| crystal | symmetry | theory | result |
|---|---|---|---|
| Ca3CeNp2N6 | #12 | r2SCAN meta-GGA | dNN(Np–N) 2.37 Å; dNN(Ce–N) 2.41 Å; dNN(Ca–N) 2.56 Å |
| Na3PrCl6 | #146 | r2SCAN+rVV10 | dNN(Na–Cl) 2.73 Å; dNN(Pr–Cl) 2.75 Å |